formula  space group  case  theory  remark  result
δ′-niobium mononitride  P6₃/mmc  -  DFT-PBEsol  -  DOS near E_F (about ±0.4 eV) 0.215 states/eV per atom
Heusler TiPd₂Al  -  Mo(Ti), site fraction 1/8  r²SCAN+D3(BJ)-ATM+SOC  -  DOS near E_F (about ±0.4 eV) 0.710 states/eV per atom
Hf3Zr4N7  C2/m  neutral Hf vacancy (site 1 of 2), 42-atom cell  DFT-r2SCAN  -  DOS near E_F (about ±0.4 eV) 0.282 states/eV per atom
YRu₆As₄  P-6m2  Pb(As) (9-fold site), site fraction 1/12  DFT-HSE06  -  DOS near E_F (about ±0.4 eV) 0.353 states/eV per atom
RuCo₄Ag₃  P1  -  DFT-PBEsol  -  DOS near E_F (about ±0.4 eV) 1.007 states/eV per atom; spin polarisation in the vicinity of the Fermi level -49.22 %; max. atomic spin moment m_s 1.762 Bohr magnetons
Mo₂AsS₂  P-1  -  DFT (LDA)  -  DOS near E_F (about ±0.4 eV) 0.384 states/eV per atom
BaRh₂Si₂  P2₁/c  -  DFT-HSE06  -  DOS near E_F (about ±0.4 eV) 0.239 states/eV per atom
Nb₂Cr₃Si  P6₃/mmc  -  HISS  -  DOS near E_F (about ±0.4 eV) 0.275 states/eV per atom
Ti₅CrN₆  C2/m  -  DFT-HSE06  not the ground state  DOS near E_F (about ±0.4 eV) 0.269 states/eV per atom; spin polarisation in the vicinity of the Fermi level -9.11 %; max. atomic spin moment m_s 2.423 Bohr magnetons
ZrRuIr2  P4/mmm  -  DFT-r2SCAN  -  DOS near E_F (about ±0.4 eV) 0.919 states/eV per atom
Ta₆TiC₇  R-3m  Mo(Ta) (site 3 of 3), with 16.7% molybdenum  DFT (LDA)  -  DOS near E_F (about ±0.4 eV) 0.359 states/eV per atom
Ta12S23Br  P31m  -  r²SCAN+D3(BJ)  -  DOS near E_F (about ±0.4 eV) 0.533 states/eV per atom
Mg2YAg  Cmcm  Hf substituting for Y, 1 in 8  SG4  -  DOS near E_F (about ±0.4 eV) 0.647 states/eV per atom
Zn2Mo3O8  P63mc  As substituting for O (next to 2 Mo and 1 Zn), 1 in 16  DFT-PBEsol  doubtful: the cells may differ in a second way, such as a distortion that only some of them made, so their differences needn't come from the stated change  DOS near E_F (about ±0.4 eV) 0.177 states/eV per atom
Co₈Al₃Si₅  P1  -  DFT-PBEsol  -  DOS near E_F (about ±0.4 eV) 0.633 states/eV per atom; spin polarisation in the vicinity of the Fermi level -25.12 %; max. atomic spin moment m_s 0.387 Bohr magnetons; mixing energy relative to CoSi and CoAl in the P213 structure -29.59 meV per atom
LuCu₂O₄  I4₁/a  Cd(Cu), site fraction 1/8  BEEF-vdW  -  DOS near E_F (about ±0.4 eV) 0.315 states/eV per atom; spin polarisation in the vicinity of the Fermi level 28.79 %; total spin magnetic moment of the cell 2.826 Bohr magnetons; max. atomic spin moment m_s 0.363 Bohr magnetons
TiCo₂NiSi₂  P2₁/m  neutral Co(Ni), supercell size: 24 atoms  DFT-HSE06  -  DOS near E_F (about ±0.4 eV) 0.345 states/eV per atom
Ga₃AlNP₃  R3m  -  DFT-PBEsol  -  DOS near E_F (about ±0.4 eV) 0.088 states/eV per atom
RuPt₄NiGe₄  Amm2  neutral Va(Ge) (next to 6 Pt and 1 Ru), supercell size: 30 atoms  DFT-HSE06  -  DOS near E_F (about ±0.4 eV) 0.354 states/eV per atom
Mg6ZnIn2  P-62m  neutral Mg vacancy (12-fold site), 27-atom cell  DFT-HSE06  -  DOS near E_F (about ±0.4 eV) 0.358 states/eV per atom
TaRh  P2₁/m  W(Ta), site fraction 1/16  SOGGA  -  DOS near E_F (about ±0.4 eV) 0.732 states/eV per atom
huntite-type EuAl₃B₄O₁₂  -  F(O) (site 2 of 3), site fraction 1/24  DFT-PBEsol  -  DOS near E_F (about ±0.4 eV) 0.436 states/eV per atom; spin polarisation in the vicinity of the Fermi level 100 %; total spin magnetic moment of the cell 13 Bohr magnetons; max. atomic spin moment m_s 6.363 Bohr magnetons
V₆SiC₃  P2₁/m  -  DFT-HSE06  -  DOS near E_F (about ±0.4 eV) 0.404 states/eV per atom
CuMn₂Sn₂  P2/c  -  DFT-HSE06  -  DOS near E_F (about ±0.4 eV) 0.323 states/eV per atom; spin polarisation in the vicinity of the Fermi level -9.25 %; max. atomic spin moment m_s 3.992 Bohr magnetons
La₉Ga₄  I4/m  -  HSE12s  -  DOS near E_F (about ±0.4 eV) 0.789 states/eV per atom
Zr₃Pt₄Si₄  C2/m  Bi(Si) (next to 6 Pt and 3 Zr), site fraction 1/12  SOGGA  -  DOS near E_F (about ±0.4 eV) 0.394 states/eV per atom
Ti₂Rh  I4/mmm  Mn(Ti), site fraction 1/18  DFT-PBEsol  -  DOS near E_F (about ±0.4 eV) 0.700 states/eV per atom; spin polarisation in the vicinity of the Fermi level 11.54 %; max. atomic spin moment m_s 2.524 Bohr magnetons
Pt₅CdP  P4/mmm  Al(Cd), site fraction 1/4  optB88-vdW  -  DOS near E_F (about ±0.4 eV) 0.387 states/eV per atom
MoPt₅  P-62m  neutral Va(Pt) (next to 2 Mo and 10 Pt), supercell size: 36 atoms  DFT-r2SCAN  -  DOS near E_F (about ±0.4 eV) 0.933 states/eV per atom
Ir₄Rh₂Co₂Al₇Ga  Cm  middle one of the dopant pairs  DFT-HSE06  doubtful  DOS near E_F (about ±0.4 eV) 0.265 states/eV per atom
TaNb₂W₂Mo  Amm2  -  r²SCAN+SOC  -  DOS near E_F (about ±0.4 eV) 0.691 states/eV per atom
IrNiCuAg4  Cm  -  DFT-r2SCAN  -  DOS near E_F (about ±0.4 eV) 0.724 states/eV per atom; mixing energy relative to IrNiCu₅ and IrNiAg₅ in the Cm structure 48.95 meV per atom